HSE06 hybrid DFT predicts that U2VS6 in P21/c has a computed smallest direct gap of 0.51 eV.
r2SCAN meta-GGA predicts that InGa3Sn3 in P63/m has a shortest Ga–Ga bond length of 2.87 Å, a shortest Ga–Sn distance of 3.02 Å and a shortest In–Sn distance of 3.23 Å.
r2SCAN+rVV10 gives Bi₅FrS₈ in C2/m a mean atoms-in-molecules (AIM) charge on Fr of 0.86 e, a mean atoms-in-molecules (AIM) charge on Bi of 1.36 e and a mean atoms-in-molecules (AIM) charge on S of -0.96 e.
r2SCAN+rVV10 gives Rb2CaYbSb2 in P-4m2 a volume of 39.9 Å³/atom.
r2SCAN meta-GGA predicts that Ge₂IrMnYb in I-4m2 has a mean atoms-in-molecules (AIM) charge on Yb of 1.47 e, a mean atoms-in-molecules (AIM) charge on Mn of 0.65 e, a mean atoms-in-molecules (AIM) charge on Ir of -1.17 e and a mean atoms-in-molecules (AIM) charge on Ge of -0.47 e.
r2SCAN+rVV10 gives KInP in C2/m a formation energy of -0.52 eV/atom.
r2SCAN meta-GGA predicts that Ga₂NiPt in C2/m has an interband contribution to ε2 at 0.5 eV of 61, an interband contribution to ε2 at 0.75 eV of 42, an interband contribution to ε2 at 1 eV of 26, an interband contribution to ε2 at 1.25 eV of 20, an interband contribution to ε2 at 1.5 eV of 19 and an interband contribution to ε2 at 2 eV of 17.
r2SCAN+U gives Ca₅FeMn₇O₂₄Sr₃ in Cm a principal component of the electric field gradient at the iron site of 0.49 ×10²¹ V/m² and a Fe quadrupolar asymmetry parameter ηQ of 0.26.
GW (G0W0@r2SCAN) predicts that Sr2GeO4 in Ama2 has a computed band gap of 5.95 eV.
r2SCAN meta-GGA gives Ge₂La₆S₁₄Sc in P3 a shortest Ge–S distance of 2.19 Å, a shortest Sc–S distance of 2.59 Å and a shortest La–S distance of 2.91 Å.
r2SCAN+rVV10 gives Sr2C2I in P-1 a ratio of absorption cross-section to particle volume for a small sphere suspended in water at wavelengths of 400 to 700 nm of 14 μm²/μm³ and a ratio of absorption cross-section to particle volume for a small sphere suspended in water at wavelengths of 700 to 1350 nm of 15 μm²/μm³.
r2SCAN meta-GGA gives O₄ScSr₂ in I4/mmm a magnetization M of 0.14 μB per atom.
r2SCAN meta-GGA predicts that Zr8In2C3N3 in P-3m1 has an interband contribution to ε2 at 0.5 eV of 47, an interband contribution to ε2 at 0.75 eV of 46, an interband contribution to ε2 at 1 eV of 36, an interband contribution to ε2 at 1.25 eV of 24, an interband contribution to ε2 at 1.5 eV of 26 and an interband contribution to ε2 at 2 eV of 21.
r2SCAN+rVV10 gives TaNb2VTe8 in R3m a worst-axis ρ0λ of 170 ×10⁻¹⁶ Ω m² and a spin polarization of the current of -24 %.
r2SCAN meta-GGA gives LiRbSe₂Zn in I-4m2 a DOS effective mass md* of the conduction band of 0.22 m₀, an effective conduction band density of states (300 K) of 2.7e+18 cm⁻³, an energy difference between the first and second conduction bands of 1.40 eV, a valence-band hole effective mass of 1.5 m₀, a density-of-states mass md* for holes of 6.1 m₀ and an effective valence band density of states (300 K) of 3.7e+20 cm⁻³.
r2SCAN+U+rVV10 predicts that Br₈Cs₂Mn₃ in C2/m has a splitting between the top valence band and the next same-spin band of 0.03 eV.